Relaxed structures from a DFT study of an N vacancy near the interface of pseudomorphic Al0.5Ga0.5N on GaN(0001)

They can include metastable forms and reference structures, such as a clean host or a free molecule. Learned potentials proposed many of the starting structures, and made any amorphous part.

A periodic cell (Al40Ga120N159, charge +2, net moment 1 μB), relaxed in HSE06:
319
Lattice="12.7344 0 0 0 11.0283 0 0 0 25.6158" pbc="T T T"
N 0.001 1.84 0.728
N 3.181 1.838 0.684
N 6.369 1.84 0.728
N 9.548 1.838 0.683
N 1.589 4.595 0.687
N 4.777 4.598 0.731
N 7.957 4.595 0.683
N 11.143 4.597 0.728
N 3.185 7.354 0.734
N 6.364 7.351 0.686
N 9.552 7.354 0.727
N 12.732 7.351 0.686
N 1.594 10.111 0.731
N 4.772 10.109 0.687
N 7.961 10.112 0.728
N 11.139 10.109 0.683
Ga 1.595 0.924 1.34
Ga 4.771 0.918 1.326
Ga 7.964 0.923 1.341
Ga 11.136 0.917 1.327
Ga 0.002 3.679 1.34
Ga 3.178 3.673 1.326
Ga 6.373 3.679 1.34
Ga 9.545 3.673 1.327
Ga 1.586 6.431 1.33
Ga 4.78 6.437 1.343
Ga 7.955 6.43 1.326
Ga 11.145 6.436 1.34
Ga 3.188 9.194 1.343
Ga 6.363 9.189 1.326
Ga 9.555 9.194 1.34
Ga 12.727 9.189 1.326
N 1.592 0.923 3.303
N 4.774 0.921 3.294
N 7.961 0.921 3.302
N 11.139 0.919 3.294
N -0.001 3.677 3.302
N 3.181 3.674 3.295
N 6.37 3.677 3.302
N 9.548 3.676 3.294
N 1.589 6.433 3.305
N 4.776 6.435 3.313
N 7.958 6.432 3.294
N 11.142 6.434 3.302
N 3.185 9.192 3.313
N 6.367 9.191 3.294
N 9.552 9.192 3.302
N 12.729 9.191 3.294
Ga 3.184 1.838 3.92
Ga 6.369 1.838 3.917
Ga 9.551 1.84 3.922
Ga 12.73 1.838 3.917
Ga 1.59 4.59 3.914
Ga 4.776 4.588 3.91
Ga 7.961 4.596 3.921
Ga 11.139 4.595 3.918
Ga 3.182 7.352 3.915
Ga 6.375 7.356 3.914
Ga 9.549 7.353 3.917
Ga 12.728 7.356 3.914
Ga 1.584 10.114 3.91
Ga 4.782 10.115 3.914
Ga 7.96 10.111 3.917
Ga 11.14 10.113 3.921
N 3.183 1.838 5.89
N 6.369 1.838 5.887
N 9.55 1.84 5.888
N 12.731 1.838 5.887
N 1.589 4.587 5.887
N 4.777 4.587 5.885
N 7.96 4.596 5.889
N 11.141 4.596 5.888
N 3.183 7.353 5.918
N 6.375 7.356 5.886
N 9.55 7.354 5.887
N 12.726 7.356 5.887
N 1.584 10.116 5.885
N 4.782 10.116 5.886
N 7.96 10.111 5.886
N 11.141 10.111 5.888
Ga 1.587 0.927 6.507
Ga 4.779 0.927 6.507
Ga 7.961 0.919 6.509
Ga 11.139 0.92 6.509
Ga 3.183 3.672 6.505
Ga 6.374 3.672 6.507
Ga 9.55 3.675 6.51
Ga 12.725 3.672 6.507
Ga 1.565 6.419 6.465
Ga 4.801 6.419 6.463
Ga 7.966 6.432 6.507
Ga 11.134 6.431 6.507
Ga 3.183 9.221 6.463
Ga 6.374 9.195 6.505
Ga 9.55 9.192 6.508
Ga 12.727 9.195 6.505
N 1.591 0.92 8.48
N 4.774 0.92 8.477
N 7.959 0.919 8.478
N 11.141 0.92 8.476
N -0.001 3.678 8.48
N 3.183 3.676 8.477
N 6.366 3.678 8.479
N 9.55 3.677 8.477
N 1.578 6.426 8.477
N 4.789 6.425 8.479
N 7.958 6.434 8.477
N 11.142 6.433 8.48
N -0.001 9.191 8.476
N 3.183 9.208 8.479
N 6.367 9.191 8.476
N 9.55 9.191 8.478
Ga 3.184 7.353 8.781
Ga 3.184 1.835 9.101
Ga 6.371 1.837 9.099
Ga 9.551 1.84 9.103
Ga 12.726 1.837 9.099
Ga 1.591 4.579 9.092
Ga 4.775 4.577 9.094
Ga 7.963 4.595 9.101
Ga 11.137 4.594 9.104
Ga 6.384 7.363 9.092
Ga 9.549 7.356 9.099
Ga 12.72 7.362 9.092
Ga 1.574 10.117 9.094
Ga 4.792 10.119 9.092
Ga 7.963 10.114 9.105
Ga 11.137 10.115 9.102
N 3.185 1.84 11.066
N 6.366 1.834 11.066
N 9.552 1.84 11.064
N 12.729 1.833 11.066
N 1.602 4.596 11.06
N 4.763 4.593 11.065
N 7.959 4.6 11.065
N 11.14 4.597 11.071
N 0.007 7.362 11.059
N 6.364 7.362 11.058
N 9.547 7.359 11.066
N 1.583 10.101 11.064
N 4.781 10.104 11.058
N 7.952 10.107 11.07
N 11.147 10.109 11.065
Ga 1.583 0.945 11.707
Ga 4.782 0.943 11.719
Ga 7.967 0.918 11.703
Ga 11.132 0.916 11.715
Ga 3.18 3.666 11.728
Ga 6.391 3.658 11.706
Ga 9.547 3.67 11.714
Ga 12.711 3.658 11.707
Ga 7.982 6.427 11.717
Ga 11.116 6.429 11.707
Ga 6.377 9.197 11.727
Ga 9.551 9.198 11.704
Ga 12.717 9.197 11.727
Ga 1.424 6.337 11.782
Ga 4.938 6.341 11.766
Ga 3.184 9.377 11.767
N 1.621 0.933 13.652
N 4.744 0.898 13.675
N 7.988 0.939 13.652
N 11.111 0.903 13.677
N 0.032 3.695 13.651
N 3.152 3.656 13.68
N 6.393 3.696 13.651
N 9.519 3.661 13.676
N 1.559 6.415 13.683
N 7.925 6.418 13.674
N 4.803 6.451 13.656
N 11.174 6.453 13.651
N 3.212 9.206 13.656
N 6.336 9.174 13.68
N 9.58 9.209 13.653
N 12.702 9.173 13.681
Al 3.181 1.83 14.276
Ga 6.375 1.838 14.289
Al 9.548 1.84 14.27
Ga 12.73 1.838 14.289
Al 1.589 4.572 14.288
Ga 4.776 4.573 14.303
Al 7.959 4.594 14.272
Ga 11.14 4.596 14.288
Ga 3.184 7.353 14.29
Al 6.381 7.364 14.285
Ga 9.552 7.359 14.289
Al 12.712 7.364 14.288
Ga 1.571 10.12 14.303
Al 4.792 10.116 14.286
Ga 7.968 10.117 14.288
Al 11.133 10.114 14.273
N 3.15 1.819 16.16
N 9.517 1.82 16.158
N 0.029 1.855 16.234
N 6.393 1.855 16.234
N 1.558 4.577 16.164
N 4.802 4.613 16.238
N 7.924 4.577 16.158
N 11.171 4.612 16.234
N 6.332 7.333 16.162
N 12.701 7.334 16.164
N 3.211 7.369 16.225
N 9.578 7.369 16.234
N 1.62 10.125 16.238
N 4.74 10.09 16.163
N 7.986 10.126 16.235
N 11.109 10.091 16.16
Al 1.596 0.925 16.816
Ga 4.765 0.916 16.821
Al 7.965 0.923 16.811
Ga 11.13 0.915 16.817
Al 0.001 3.679 16.815
Ga 3.172 3.668 16.825
Al 6.375 3.679 16.814
Ga 9.539 3.67 16.816
Ga 1.579 6.427 16.823
Al 4.781 6.437 16.816
Ga 7.95 6.426 16.819
Al 11.144 6.435 16.814
Al 3.188 9.195 16.817
Ga 6.359 9.187 16.822
Al 9.555 9.194 16.812
Ga 12.719 9.187 16.824
N 1.625 0.939 18.7
N 7.991 0.939 18.697
N 0.033 3.696 18.699
N 6.399 3.697 18.698
N 4.807 6.454 18.698
N 11.175 6.453 18.699
N 3.216 9.209 18.699
N 9.584 9.21 18.698
N 4.742 0.901 18.768
N 11.11 0.901 18.766
N 3.151 3.658 18.769
N 9.518 3.659 18.765
N 1.56 6.416 18.767
N 7.926 6.416 18.767
N 6.334 9.172 18.768
N 12.702 9.172 18.769
Ga 0.007 1.843 19.347
Al 3.176 1.834 19.346
Ga 6.375 1.843 19.346
Al 9.543 1.835 19.342
Al 1.584 4.591 19.346
Ga 4.783 4.6 19.348
Al 7.952 4.592 19.344
Ga 11.149 4.6 19.346
Al 6.36 7.349 19.345
Al 12.726 7.349 19.346
Ga 9.558 7.358 19.346
Ga 1.599 10.115 19.348
Al 4.768 10.106 19.346
Ga 7.967 10.116 19.346
Al 11.134 10.107 19.344
Ga 3.191 7.357 19.35
N 3.148 1.819 21.233
N 9.515 1.819 21.23
N 1.556 4.576 21.232
N 7.923 4.576 21.231
N 6.331 7.332 21.232
N 12.699 7.332 21.232
N 4.739 10.089 21.232
N 11.107 10.09 21.231
N 0.03 1.856 21.3
N 6.396 1.856 21.3
N 4.804 4.614 21.301
N 11.172 4.613 21.3
N 3.213 7.37 21.302
N 9.58 7.37 21.3
N 1.622 10.127 21.301
N 7.988 10.127 21.3
Al 1.596 0.923 21.873
Ga 4.764 0.914 21.872
Al 7.964 0.923 21.872
Ga 11.131 0.914 21.871
Al 0.004 3.68 21.873
Ga 3.172 3.671 21.873
Al 6.372 3.68 21.872
Ga 9.54 3.671 21.87
Ga 1.58 6.428 21.874
Al 4.78 6.437 21.875
Ga 7.948 6.428 21.871
Al 11.147 6.437 21.872
Al 3.188 9.194 21.875
Ga 6.356 9.185 21.872
Al 9.555 9.194 21.872
Ga 12.723 9.185 21.872
N 1.626 0.94 23.766
N 4.741 0.9 23.828
N 7.993 0.94 23.764
N 11.108 0.9 23.826
N 0.035 3.697 23.766
N 3.149 3.658 23.829
N 6.401 3.697 23.765
N 9.516 3.657 23.826
N 1.558 6.415 23.83
N 7.924 6.415 23.827
N 4.809 6.454 23.768
N 11.177 6.454 23.765
N 3.218 9.211 23.768
N 6.332 9.171 23.828
N 9.585 9.211 23.765
N 12.7 9.171 23.828
Ga 0.004 1.842 24.389
Al 3.179 1.837 24.399
Ga 6.372 1.842 24.389
Al 9.546 1.837 24.398
Al 1.587 4.594 24.401
Ga 4.78 4.599 24.391
Al 7.955 4.594 24.398
Ga 11.147 4.599 24.389
Ga 3.188 7.356 24.393
Al 6.363 7.351 24.4
Ga 9.555 7.356 24.389
Al 12.73 7.351 24.4
Ga 1.596 10.113 24.391
Al 4.771 10.108 24.4
Ga 7.964 10.114 24.389
Al 11.138 10.108 24.398

A periodic cell (Al40Ga120N159, charge +1), relaxed in HSE06:
319
Lattice="12.7344 0 0 0 11.0283 0 0 0 25.6158" pbc="T T T"
N 0.001 1.839 0.728
N 3.181 1.837 0.684
N 6.369 1.839 0.728
N 9.548 1.837 0.683
N 1.589 4.594 0.685
N 4.777 4.596 0.729
N 7.956 4.594 0.683
N 11.144 4.596 0.728
N 3.185 7.353 0.73
N 6.364 7.351 0.684
N 9.552 7.353 0.728
N 12.732 7.351 0.685
N 1.593 10.11 0.729
N 4.773 10.108 0.685
N 7.96 10.111 0.728
N 11.14 10.108 0.683
Ga 1.596 0.922 1.345
Ga 4.77 0.917 1.332
Ga 7.963 0.922 1.345
Ga 11.137 0.917 1.331
Ga 0.004 3.679 1.345
Ga 3.178 3.673 1.332
Ga 6.372 3.679 1.345
Ga 9.545 3.673 1.332
Ga 1.586 6.43 1.333
Ga 4.78 6.436 1.346
Ga 7.954 6.43 1.332
Ga 11.146 6.436 1.345
Ga 3.188 9.194 1.346
Ga 6.362 9.188 1.332
Ga 9.555 9.193 1.345
Ga 12.728 9.188 1.332
N 1.593 0.92 3.306
N 4.773 0.918 3.297
N 7.96 0.921 3.304
N 11.14 0.918 3.296
N 0.001 3.677 3.306
N 3.181 3.675 3.299
N 6.369 3.677 3.305
N 9.548 3.675 3.296
N 1.589 6.432 3.3
N 4.777 6.434 3.309
N 7.957 6.432 3.297
N 11.143 6.434 3.306
N 3.185 9.191 3.308
N 6.365 9.189 3.298
N 9.552 9.191 3.304
N 12.731 9.189 3.298
Ga 3.184 1.838 3.929
Ga 6.367 1.838 3.926
Ga 9.551 1.839 3.929
Ga 12.732 1.838 3.926
Ga 1.591 4.594 3.928
Ga 4.774 4.593 3.925
Ga 7.96 4.596 3.93
Ga 11.14 4.595 3.926
Ga 3.182 7.352 3.923
Ga 6.37 7.353 3.928
Ga 9.549 7.352 3.926
Ga 12.733 7.353 3.928
Ga 1.589 10.11 3.924
Ga 4.777 10.111 3.928
Ga 7.959 10.11 3.925
Ga 11.142 10.111 3.929
N -0.001 1.838 5.891
N 3.183 1.838 5.893
N 6.366 1.838 5.891
N 9.55 1.839 5.892
N 1.591 4.595 5.896
N 4.775 4.594 5.894
N 7.959 4.596 5.893
N 11.141 4.595 5.892
N -0.001 7.353 5.896
N 3.183 7.352 5.899
N 6.368 7.353 5.895
N 9.55 7.353 5.891
N 1.59 10.109 5.893
N 4.776 10.11 5.895
N 7.958 10.11 5.89
N 11.142 10.11 5.892
Ga 1.589 0.921 6.518
Ga 4.776 0.922 6.518
Ga 7.959 0.92 6.519
Ga 11.141 0.92 6.519
Ga 3.183 3.674 6.517
Ga 6.369 3.674 6.518
Ga 9.55 3.676 6.519
Ga 12.73 3.674 6.519
Ga 1.586 6.431 6.505
Ga 4.78 6.43 6.503
Ga 7.961 6.432 6.519
Ga 11.139 6.432 6.519
Ga 3.182 9.197 6.503
Ga 6.37 9.193 6.517
Ga 9.55 9.191 6.518
Ga 12.73 9.192 6.517
N 1.591 0.916 8.484
N 4.774 0.917 8.482
N 7.957 0.92 8.483
N 11.142 0.921 8.481
N 0.001 3.677 8.485
N 3.183 3.674 8.481
N 6.364 3.677 8.485
N 9.55 3.678 8.481
N 1.592 6.434 8.495
N 4.774 6.433 8.495
N 7.957 6.434 8.483
N 11.143 6.433 8.485
N 3.182 9.19 8.495
N 6.367 9.191 8.48
N 9.549 9.19 8.483
N 12.732 9.191 8.48
Ga 3.184 7.353 9.016
Ga 3.184 1.835 9.109
Ga 6.366 1.837 9.112
Ga 9.551 1.84 9.111
Ga 12.731 1.837 9.112
Ga 1.593 4.586 9.108
Ga 4.772 4.584 9.11
Ga 7.96 4.595 9.111
Ga 11.139 4.594 9.113
Ga 6.376 7.36 9.108
Ga 9.549 7.353 9.112
Ga 12.726 7.359 9.108
Ga 1.579 10.111 9.11
Ga 4.786 10.113 9.108
Ga 7.96 10.112 9.112
Ga 11.139 10.113 9.11
N 0.004 1.835 11.075
N 3.184 1.838 11.069
N 6.355 1.837 11.075
N 9.552 1.84 11.069
N 1.607 4.612 11.068
N 4.757 4.61 11.073
N 7.956 4.597 11.069
N 11.142 4.594 11.075
N 0.021 7.357 11.068
N 6.348 7.356 11.067
N 9.547 7.352 11.075
N 1.596 10.086 11.073
N 4.768 10.09 11.067
N 7.952 10.108 11.074
N 11.146 10.111 11.069
Ga 1.596 0.919 11.707
Ga 4.768 0.917 11.718
Ga 7.96 0.923 11.704
Ga 11.138 0.92 11.716
Ga 3.18 3.668 11.721
Ga 6.37 3.678 11.706
Ga 9.547 3.674 11.716
Ga 12.732 3.676 11.707
Ga 1.578 6.426 11.726
Ga 4.782 6.431 11.711
Ga 7.957 6.428 11.717
Ga 11.141 6.43 11.707
Ga 3.184 9.193 11.71
Ga 6.369 9.192 11.72
Ga 9.551 9.194 11.705
Ga 12.724 9.192 11.721
N 4.794 6.456 13.646
N 3.213 9.195 13.645
N 1.623 0.932 13.655
N 4.742 0.897 13.678
N 7.987 0.938 13.655
N 11.112 0.903 13.679
N 0.032 3.695 13.655
N 3.152 3.655 13.679
N 6.393 3.696 13.654
N 9.519 3.66 13.679
N 1.569 6.42 13.672
N 7.924 6.417 13.678
N 11.174 6.452 13.655
N 6.336 9.173 13.679
N 9.58 9.209 13.656
N 12.702 9.173 13.68
Ga 0 1.838 14.281
Al 3.181 1.833 14.269
Ga 6.369 1.839 14.281
Al 9.548 1.839 14.266
Al 1.591 4.587 14.269
Ga 4.775 4.59 14.283
Al 7.957 4.594 14.267
Ga 11.143 4.596 14.282
Ga 3.185 7.353 14.296
Al 6.368 7.356 14.267
Ga 9.552 7.356 14.28
Al 12.726 7.356 14.268
Ga 1.587 10.11 14.283
Al 4.779 10.108 14.267
Ga 7.963 10.114 14.282
Al 11.137 10.111 14.268
N 3.15 1.819 16.159
N 9.517 1.819 16.159
N 0.029 1.855 16.233
N 6.393 1.855 16.233
N 1.559 4.579 16.157
N 4.802 4.614 16.232
N 7.925 4.576 16.158
N 11.171 4.612 16.233
N 6.33 7.332 16.156
N 12.703 7.332 16.157
N 3.211 7.368 16.238
N 9.578 7.368 16.233
N 1.622 10.124 16.232
N 4.739 10.088 16.156
N 7.985 10.125 16.234
N 11.11 10.09 16.159
Al 1.596 0.922 16.805
Ga 4.765 0.913 16.81
Al 7.963 0.923 16.804
Ga 11.132 0.914 16.809
Al 0.004 3.679 16.804
Ga 3.173 3.67 16.811
Al 6.372 3.679 16.804
Ga 9.54 3.67 16.809
Ga 1.579 6.426 16.815
Al 4.781 6.436 16.809
Ga 7.948 6.427 16.809
Al 11.146 6.435 16.804
Al 3.188 9.194 16.81
Ga 6.356 9.184 16.809
Al 9.555 9.193 16.804
Ga 12.723 9.185 16.81
N 1.625 0.938 18.695
N 7.992 0.939 18.695
N 0.034 3.696 18.695
N 6.399 3.696 18.694
N 4.808 6.453 18.697
N 11.176 6.453 18.694
N 3.216 9.21 18.697
N 9.584 9.21 18.695
N 4.742 0.9 18.764
N 11.11 0.901 18.764
N 3.151 3.658 18.764
N 9.518 3.658 18.764
N 1.559 6.415 18.766
N 7.926 6.415 18.763
N 6.334 9.171 18.763
N 12.702 9.171 18.764
Ga 0.007 1.843 19.338
Al 3.177 1.834 19.337
Ga 6.375 1.843 19.338
Al 9.544 1.835 19.336
Al 1.585 4.591 19.339
Ga 4.783 4.599 19.34
Al 7.952 4.592 19.336
Ga 11.15 4.6 19.338
Al 6.361 7.349 19.338
Al 12.727 7.349 19.338
Ga 3.191 7.357 19.341
Ga 9.558 7.357 19.338
Ga 1.599 10.114 19.34
Al 4.769 10.106 19.339
Ga 7.966 10.114 19.338
Al 11.135 10.106 19.337
N 3.148 1.818 21.227
N 9.515 1.818 21.227
N 1.556 4.575 21.228
N 7.923 4.575 21.227
N 6.331 7.332 21.228
N 12.699 7.332 21.228
N 4.74 10.089 21.228
N 11.107 10.089 21.227
N 0.03 1.856 21.297
N 6.396 1.856 21.297
N 4.805 4.613 21.298
N 11.172 4.613 21.296
N 3.213 7.37 21.299
N 9.58 7.37 21.296
N 1.621 10.127 21.298
N 7.988 10.127 21.296
Al 1.596 0.922 21.869
Ga 4.764 0.913 21.867
Al 7.963 0.922 21.867
Ga 11.132 0.913 21.866
Al 0.004 3.679 21.868
Ga 3.173 3.67 21.868
Al 6.372 3.679 21.868
Ga 9.54 3.67 21.866
Ga 1.581 6.427 21.868
Al 4.78 6.436 21.869
Ga 7.948 6.427 21.867
Al 11.147 6.436 21.868
Al 3.188 9.194 21.869
Ga 6.356 9.184 21.867
Al 9.555 9.193 21.867
Ga 12.723 9.184 21.867
N 1.626 0.94 23.763
N 4.741 0.9 23.825
N 7.993 0.94 23.762
N 11.108 0.9 23.824
N 0.035 3.697 23.763
N 3.149 3.657 23.826
N 6.402 3.697 23.763
N 9.516 3.657 23.824
N 1.557 6.414 23.826
N 7.924 6.414 23.825
N 4.81 6.454 23.764
N 11.177 6.454 23.763
N 3.218 9.211 23.764
N 6.333 9.171 23.825
N 9.585 9.211 23.762
N 12.7 9.171 23.826
Ga 0.004 1.841 24.39
Al 3.179 1.836 24.399
Ga 6.372 1.841 24.39
Al 9.547 1.836 24.398
Al 1.587 4.593 24.399
Ga 4.78 4.598 24.39
Al 7.955 4.593 24.398
Ga 11.147 4.598 24.39
Ga 3.188 7.355 24.391
Al 6.363 7.35 24.399
Ga 9.556 7.356 24.39
Al 12.73 7.35 24.399
Ga 1.596 10.113 24.39
Al 4.771 10.107 24.399
Ga 7.964 10.113 24.39
Al 11.138 10.107 24.398

A periodic cell (Al40Ga120N159, net moment 1 μB), relaxed in HSE06:
319
Lattice="12.7344 0 0 0 11.0283 0 0 0 25.6158" pbc="T T T"
N 0.006 1.837 0.728
N 3.185 1.833 0.681
N 6.373 1.834 0.724
N 9.553 1.834 0.681
N 1.593 4.591 0.681
N 4.781 4.592 0.725
N 7.962 4.59 0.679
N 11.149 4.594 0.726
N 0.003 7.349 0.682
N 6.37 7.348 0.68
N 3.19 7.35 0.725
N 9.559 7.351 0.725
N 1.597 10.107 0.727
N 4.776 10.105 0.679
N 7.966 10.108 0.725
N 11.145 10.105 0.683
Ga 4.774 0.912 1.334
Ga 7.968 0.919 1.347
Ga 11.142 0.913 1.335
Ga 0.01 3.676 1.35
Ga 3.181 3.669 1.333
Ga 6.378 3.674 1.344
Ga 9.551 3.67 1.334
Ga 1.591 6.427 1.334
Ga 4.785 6.432 1.345
Ga 7.96 6.427 1.33
Ga 11.153 6.433 1.349
Ga 0 9.184 1.337
Ga 3.192 9.19 1.347
Ga 6.366 9.186 1.331
Ga 9.56 9.19 1.347
Ga 1.6 0.918 1.35
N 1.6 0.914 3.308
N 4.779 0.912 3.296
N 7.969 0.915 3.303
N 11.149 0.914 3.297
N 0.011 3.674 3.307
N 3.186 3.668 3.294
N 6.38 3.668 3.299
N 9.559 3.671 3.295
N 1.599 6.427 3.295
N 4.787 6.428 3.301
N 7.97 6.426 3.29
N 11.156 6.43 3.306
N 0.006 9.184 3.3
N 3.192 9.186 3.303
N 6.372 9.188 3.292
N 9.561 9.187 3.303
Ga 0.007 1.834 3.935
Ga 3.191 1.833 3.937
Ga 6.373 1.829 3.931
Ga 9.559 1.834 3.935
Ga 1.601 4.593 3.938
Ga 4.783 4.583 3.92
Ga 7.969 4.59 3.93
Ga 11.151 4.59 3.934
Ga 0.013 7.347 3.94
Ga 3.192 7.346 3.926
Ga 9.561 7.348 3.93
Ga 6.383 7.35 3.922
Ga 1.6 10.102 3.937
Ga 4.782 10.104 3.937
Ga 7.966 10.104 3.93
Ga 11.151 10.106 3.936
N 0.011 1.836 5.897
N 3.192 1.83 5.896
N 6.373 1.824 5.891
N 9.56 1.833 5.894
N 1.605 4.597 5.9
N 4.787 4.574 5.875
N 7.97 4.587 5.888
N 11.156 4.59 5.894
N 0.021 7.346 5.902
N 3.203 7.342 5.885
N 9.568 7.348 5.889
N 6.392 7.352 5.875
N 1.606 10.099 5.9
N 4.779 10.098 5.898
N 7.968 10.103 5.89
N 11.153 10.107 5.895
Ga 1.6 0.911 6.53
Ga 4.781 0.907 6.532
Ga 7.968 0.912 6.525
Ga 11.153 0.917 6.528
Ga 0.015 3.676 6.534
Ga 3.193 3.67 6.525
Ga 6.379 3.663 6.519
Ga 9.563 3.672 6.525
Ga 1.618 6.435 6.54
Ga 4.805 6.416 6.482
Ga 7.977 6.427 6.518
Ga 11.158 6.429 6.527
Ga 0.008 9.187 6.529
Ga 3.193 9.17 6.537
Ga 6.376 9.185 6.523
Ga 9.56 9.185 6.525
N 4.846 6.391 8.421
N 1.598 0.909 8.489
N 4.774 0.898 8.494
N 7.966 0.911 8.485
N 11.152 0.922 8.486
N 0.021 3.685 8.498
N 3.189 3.671 8.484
N 6.385 3.652 8.478
N 9.565 3.673 8.482
N 7.987 6.424 8.474
N 11.165 6.432 8.486
N 1.638 6.45 8.515
N 3.188 9.148 8.513
N 0.002 9.19 8.484
N 6.369 9.186 8.481
N 9.556 9.187 8.486
Ga 0.009 1.841 9.124
Ga 3.187 1.834 9.12
Ga 6.369 1.819 9.12
Ga 9.556 1.836 9.116
Ga 1.613 4.613 9.139
Ga 4.794 4.572 9.098
Ga 7.97 4.587 9.11
Ga 11.153 4.595 9.122
Ga 6.397 7.345 9.095
Ga 9.568 7.348 9.118
Ga 0.021 7.357 9.122
Ga 1.595 10.096 9.123
Ga 4.768 10.085 9.135
Ga 7.96 10.102 9.118
Ga 11.147 10.112 9.118
Ga 3.29 7.296 9.15
N 6.343 1.814 11.081
N 9.543 1.842 11.073
N 3.173 1.851 11.077
N 12.732 1.869 11.084
N 4.775 4.581 11.058
N 7.957 4.589 11.068
N 11.138 4.602 11.082
N 1.617 4.688 11.099
N 6.379 7.355 11.052
N 9.54 7.354 11.078
N 12.708 7.374 11.072
N 4.704 10.049 11.095
N 1.556 10.126 11.078
N 7.933 10.106 11.078
N 11.125 10.127 11.075
Ga 4.734 6.458 11.578
Ga 1.584 0.934 11.71
Ga 4.741 0.891 11.718
Ga 7.95 0.917 11.706
Ga 11.136 0.936 11.717
Ga 0.015 3.72 11.711
Ga 3.176 3.694 11.716
Ga 6.364 3.667 11.7
Ga 9.547 3.676 11.716
Ga 7.951 6.425 11.711
Ga 11.133 6.439 11.71
Ga 3.074 9.105 11.75
Ga 6.338 9.183 11.712
Ga 9.535 9.196 11.704
Ga 12.706 9.204 11.722
Ga 1.607 6.569 11.767
N 4.766 6.472 13.579
N 1.609 0.944 13.665
N 4.732 0.905 13.684
N 7.978 0.942 13.66
N 11.102 0.91 13.684
N 0.021 3.703 13.664
N 3.141 3.664 13.682
N 6.385 3.7 13.653
N 9.511 3.664 13.683
N 1.536 6.42 13.73
N 7.911 6.418 13.677
N 11.157 6.458 13.665
N 3.196 9.222 13.699
N 6.322 9.179 13.678
N 9.566 9.213 13.659
N 12.686 9.181 13.691
Ga 4.762 4.617 14.249
Al 6.338 7.354 14.235
Al 3.172 1.843 14.266
Ga 6.356 1.845 14.274
Al 9.538 1.843 14.265
Ga 12.724 1.848 14.28
Al 1.579 4.597 14.273
Al 7.946 4.598 14.26
Ga 11.134 4.604 14.282
Ga 3.168 7.361 14.284
Ga 9.534 7.359 14.277
Al 12.709 7.362 14.283
Ga 1.571 10.122 14.293
Al 4.764 10.116 14.268
Ga 7.946 10.114 14.276
Al 11.125 10.117 14.267
N 6.315 7.333 16.14
N 3.142 1.824 16.162
N 9.507 1.823 16.161
N 0.017 1.86 16.238
N 6.385 1.86 16.233
N 1.549 4.577 16.169
N 4.794 4.624 16.216
N 7.917 4.58 16.157
N 11.161 4.616 16.239
N 12.685 7.341 16.175
N 3.204 7.371 16.241
N 9.564 7.373 16.236
N 1.605 10.133 16.247
N 4.735 10.096 16.165
N 7.975 10.129 16.235
N 11.096 10.096 16.163
Al 1.587 0.929 16.805
Ga 4.757 0.918 16.805
Al 7.952 0.926 16.798
Ga 11.122 0.919 16.806
Ga 3.168 3.677 16.801
Al 6.36 3.686 16.791
Ga 9.53 3.675 16.804
Al 12.729 3.683 16.805
Ga 1.571 6.431 16.805
Al 4.769 6.44 16.8
Ga 7.933 6.432 16.796
Al 11.132 6.44 16.805
Al 3.179 9.198 16.799
Ga 6.346 9.184 16.799
Al 9.543 9.197 16.801
Ga 12.71 9.192 16.813
N 1.619 0.943 18.698
N 7.985 0.941 18.694
N 0.026 3.698 18.699
N 6.392 3.699 18.688
N 4.803 6.455 18.694
N 11.166 6.455 18.699
N 3.21 9.213 18.695
N 9.576 9.213 18.695
N 4.737 0.903 18.765
N 11.103 0.904 18.766
N 3.147 3.661 18.762
N 9.51 3.66 18.764
N 1.552 6.418 18.765
N 7.917 6.418 18.758
N 6.328 9.171 18.76
N 12.694 9.176 18.77
Ga 0.001 1.845 19.336
Al 3.172 1.838 19.333
Ga 6.368 1.847 19.331
Al 9.537 1.837 19.332
Al 1.58 4.594 19.332
Ga 4.777 4.602 19.334
Al 7.944 4.595 19.329
Ga 11.142 4.602 19.335
Ga 3.184 7.359 19.333
Al 6.354 7.35 19.333
Ga 9.549 7.359 19.333
Al 12.72 7.351 19.334
Ga 1.593 10.117 19.335
Al 4.763 10.107 19.331
Ga 7.959 10.116 19.332
Al 11.128 10.109 19.335
N 3.145 1.819 21.226
N 9.512 1.819 21.226
N 1.554 4.575 21.226
N 7.92 4.576 21.223
N 6.328 7.332 21.225
N 12.695 7.332 21.227
N 4.737 10.089 21.224
N 11.103 10.09 21.228
N 0.026 1.856 21.297
N 6.394 1.857 21.293
N 4.802 4.613 21.295
N 11.169 4.613 21.296
N 3.211 7.37 21.295
N 9.576 7.37 21.295
N 1.619 10.128 21.296
N 7.985 10.127 21.294
Al 1.594 0.923 21.866
Ga 4.762 0.914 21.862
Al 7.961 0.923 21.864
Ga 11.129 0.914 21.865
Al 0.002 3.68 21.865
Ga 3.17 3.671 21.864
Al 6.369 3.68 21.864
Ga 9.537 3.671 21.863
Ga 1.578 6.428 21.863
Al 4.777 6.437 21.865
Ga 7.945 6.428 21.863
Al 11.144 6.437 21.865
Al 3.186 9.194 21.864
Ga 6.354 9.185 21.863
Al 9.552 9.194 21.865
Ga 12.721 9.185 21.864
N 1.627 0.938 23.761
N 4.742 0.898 23.821
N 7.994 0.938 23.759
N 11.109 0.898 23.824
N 0.035 3.695 23.761
N 3.15 3.655 23.823
N 6.403 3.695 23.759
N 9.517 3.655 23.822
N 1.558 6.412 23.822
N 7.926 6.412 23.822
N 4.811 6.452 23.76
N 11.178 6.452 23.76
N 3.219 9.21 23.76
N 6.333 9.169 23.822
N 9.586 9.21 23.76
N 12.701 9.17 23.823
Ga 0.006 1.84 24.39
Al 3.18 1.834 24.398
Ga 6.373 1.839 24.388
Al 9.548 1.835 24.398
Al 1.589 4.592 24.398
Ga 4.781 4.596 24.388
Al 7.957 4.591 24.396
Ga 11.149 4.597 24.389
Al 6.364 7.349 24.396
Al 12.732 7.349 24.398
Ga 3.189 7.354 24.388
Ga 9.557 7.354 24.389
Ga 1.597 10.111 24.39
Al 4.772 10.106 24.396
Ga 7.965 10.111 24.388
Al 11.14 10.106 24.398
